{"formula": "HfO2", "sg": "Pca21", "case": "F on O's site next to interstitial H, charge 0, at a 3-fold site of O, C1 symmetry, local vibrational mode: the 2nd highest of 3", "xc": "r²SCAN", "change in harmonic wavenumber upon deuteration at the defect's H site [1/cm]": -339.1, "harmonic H/D frequency ratio with the defect's H replaced by D": 1.372}
{"formula": "zinc oxide", "case": "Ag-H pair (Ag_Zn–H_i), charge 0, Cs symmetry, local vibrational mode: the highest of 4, mainly a stretch of O-H", "xc": "r²SCAN", "change in harmonic wavenumber upon deuteration at the defect's H site [1/cm]": -920.1, "harmonic H/D frequency ratio with the defect's H replaced by D": 1.375, "harmonic wavenumber shift Δν for ¹⁸O-for-¹⁶O substitution at one oxygen atom 0.98 Å from the defect's hydrogen [1/cm]": -10.7}
{"formula": "monoclinic gallium oxide", "case": "C-Hf pair (C_O–Hf_Ga), charge -1, at a 6-fold site of Ga and a 4-fold site of O, C1 symmetry, local vibrational mode: the only one, mainly a stretch of Ga-C", "xc": "r²SCAN", "remark": "its lab check passed, but had no case like this", "¹²C→¹³C isotope shift of the harmonic frequency for the defect's C atom [1/cm]": -32.3}
{"formula": "monoclinic zirconia", "case": "Nb-H pair (Nb_Zr–H_i), charge -1, C1 symmetry, local vibrational mode: the highest of 3, mainly a stretch of Nb-H", "xc": "r²SCAN", "change in harmonic wavenumber upon deuteration at the defect's H site [1/cm]": -497.3, "harmonic H/D frequency ratio with the defect's H replaced by D": 1.403}
{"formula": "alpha-quartz SiO2", "sg": "P3221", "case": "C on Si's site next to a vacancy of Si, charge 0, C1 symmetry, local vibrational mode: the highest of 5, in a phonon gap", "xc": "r²SCAN", "remark": "its lab check passed, but had no case like this; may depend on the cell's size and k-points", "¹²C→¹³C isotope shift of the harmonic frequency for the defect's C atom [1/cm]": -14.7, "Δω_harm (¹⁶O → ¹⁸O at a nearby O site) [1/cm]": -20.2}
{"formula": "gallium nitride", "case": "B-Zn pair (B_Ga–Zn_Ga), charge -1, C1 symmetry, local vibrational mode: the 8th highest of 8, in a phonon gap", "xc": "r²SCAN", "remark": "its lab check passed, but had no case like this", "Δω_harm (¹¹B→¹⁰B at defect B) [1/cm]": 3.8, "isotopic shift in harmonic frequency on replacing ¹⁴N with ¹⁵N at a site 1.60 Å from the defect's B [1/cm]": -5.7}
{"formula": "β-Si3N4", "sg": "P63/m", "case": "C on Si's site next to O on N's site, charge +1, Cs symmetry, local vibrational mode: the 3rd highest of 3, in a phonon gap", "xc": "r²SCAN", "remark": "its lab check passed, but had no case like this; may lie within the host's longitudinal optical band", "¹²C→¹³C isotope shift of the harmonic frequency for the defect's C atom [1/cm]": -3.5, "harmonic ¹⁶O → ¹⁸O isotope shift for the defect O atom [1/cm]": -3.4}
{"formula": "4H-silicon carbide", "sg": "P63mc", "case": "C-Ge pair (C_Si–Ge_Si), 4H polytype, charge 0, Cs symmetry, local vibrational mode: the 2nd highest of 4, mainly a stretch of C-C, in a phonon gap", "xc": "r²SCAN", "remark": "its lab check passed, but had no case like this", "¹²C→¹³C isotope shift of the harmonic frequency for the defect's C atom [1/cm]": -3.1, "harmonic isotopic shift Δν relative to ¹²C on ¹³C labeling of a single site 1.66 Å from the C of the defect [1/cm]": -9.7}
{"formula": "silicon", "case": "vacancy-H pair (V_Si–H_i), charge 0, Cs symmetry, local vibrational mode: the 2nd highest of 3, a bend or wag of H across its bond to Si", "xc": "r²SCAN", "harmonic frequency shift on substituting ³⁰Si for ²⁸Si at a neighboring site 1.49 Å from the defect H atom [1/cm]": -1.6}
{"formula": "disilicon dinitride oxide", "sg": "Cmc21", "case": "N on the O site (N_O), charge -1, Cs symmetry, local vibrational mode: the highest of 2, an asymmetric Si-N-Si stretch", "xc": "r²SCAN", "remark": "its lab check passed, but had no case like this", "change in harmonic vibrational frequency on ¹⁵N labelling of the ¹⁴N atom of the defect [1/cm]": -32.8}
{"formula": "h-BN", "sg": "P63/mmc", "case": "vacancy of B next to interstitial H, at the measured lattice, charge -1, C2v symmetry, local vibrational mode: the only one, mainly a stretch of N-H", "xc": "r²SCAN", "change in harmonic wavenumber upon deuteration at the defect's H site [1/cm]": -868.7, "harmonic H/D frequency ratio with the defect's H replaced by D": 1.364, "isotopic shift in harmonic frequency on replacing ¹⁴N with ¹⁵N at a site 1.02 Å from the defect's H [1/cm]": -7.4}
{"formula": "cuprous oxide", "sg": "Pn-3m", "case": "H-H pair (H_i–H_i), charge 0, C1 symmetry, local vibrational mode: the 5th highest of 6 found about its light atoms, a bend or wag of H across its bonds to Cu and Cu", "xc": "r²SCAN", "remark": "the structure may be metastable in r2SCAN; the defect has a further local mode, which wasn't calculated", "harmonic wavenumber shift Δν for ¹⁸O-for-¹⁶O substitution at one oxygen atom 0.98 Å from the defect's hydrogen [1/cm]": -5.3}
{"formula": "sapphire (alumina)", "case": "C-H pair (C_O–H_i), charge -1, C1 symmetry, local vibrational mode: the highest of 4, mainly a stretch of C-H", "xc": "r²SCAN", "change in harmonic wavenumber upon deuteration at the defect's H site [1/cm]": -861.2, "harmonic H/D frequency ratio with the defect's H replaced by D": 1.367, "¹²C→¹³C isotope shift of the harmonic frequency for the defect's C atom [1/cm]": -8.2}
{"formula": "cadmium telluride", "case": "As-H pair (As_Te–H_i), charge 0, C3v symmetry, local vibrational mode: the highest of 3, mainly a stretch of As-H", "xc": "r²SCAN", "change in harmonic wavenumber upon deuteration at the defect's H site [1/cm]": -596.1, "harmonic H/D frequency ratio with the defect's H replaced by D": 1.405}
{"formula": "CuAu-I ordered In0.5Ga0.5As", "sg": "P-4m2", "case": "vacancy-H pair (V_As–H_i), In and Ga in alternate (001) planes (the real alloy is mostly random), charge 0, Cs symmetry, local vibrational mode: the 3rd highest of 3, a bend or wag of H across its bond to Ga", "xc": "r²SCAN", "remark": "the structure may be metastable in r2SCAN", "change in harmonic wavenumber upon deuteration at the defect's H site [1/cm]": -136.2, "harmonic H/D frequency ratio with the defect's H replaced by D": 1.384}
{"formula": "2H-tungsten diselenide", "case": "substitutional O on the Se site (O_Se), 2H polytype, at the measured lattice, charge 0, C3v symmetry, local vibrational mode: the 2nd highest of 3, 2-fold degenerate", "xc": "r²SCAN", "harmonic ¹⁶O → ¹⁸O isotope shift for the defect O atom [1/cm]": -26.6}